Q: What does ωB97X-D3(BJ) give for the reactant adduct in the vapor-phase ligand-exchange step MoF5 + SiH2Cl2 → MoHF4 + SiHCl2F (multiplicity = 2)?
A: The r_Mo–F (bond cleaved in the reaction) is 1.90 Å, the bond order (Mayer) of the Mo–F bond broken on going from reactants to products is 0.78, the r_Si–H (bond cleaved in the reaction) is 1.47 Å, the bond order (Mayer) of the Si–H bond broken on going from reactants to products is 0.95, the r(Mo–H) for the bond made in the reaction is 3.71 Å and the molybdenum-hydrogen bond order from Mayer analysis for the bond that the reaction forms is 0.00.